{"formula": "K3Pb2US6", "sg": "No. 12", "xc": "r2SCAN+rVV10", "formation energy per atom [eV per atom]": -1.4}
{"formula": "WMo2PtN", "sg": "No. 123", "xc": "DFT (r2SCAN)", "ε_2 at 3 eV excluding the intraband (Drude) term": 16, "ε_2 at 5 eV excluding the intraband (Drude) term": 11}
{"formula": "SrPd2Ag4", "sg": "No. 139", "xc": "DFT (r2SCAN)", "density of states at the Fermi energy [per eV per atom]": 0.31}
{"formula": "SrV3O9", "sg": "No. 20", "xc": "hybrid DFT (HSE06)", "computed E_g^dir [eV]": 1.56}
{"formula": "Sc2PtGe", "sg": "No. 11", "xc": "DFT (r2SCAN)", "Re ε_r at 633 nm wavelength": 1.5, "imaginary relative permittivity (2nk) at 633 nm": 20}
{"formula": "RbGaH3", "sg": "No. 44", "xc": "DFT (r2SCAN)", "avg. Bader charge (Rb) [e]": 0.84, "avg. Bader charge (Ga) [e]": 0.69, "avg. Bader charge (H) [e]": -0.51}
{"formula": "ordered Mg0.2Zn0.8Cu", "sg": "No. 123", "xc": "DFT (r2SCAN)", "wavelength of the dip in reflectivity [nm]": 530, "R at the reflectance dip [%]": 47}
{"formula": "La2PdSi3", "sg": "No. 69", "xc": "DFT (r2SCAN)", "mean atomic volume [Å³ per atom]": 22}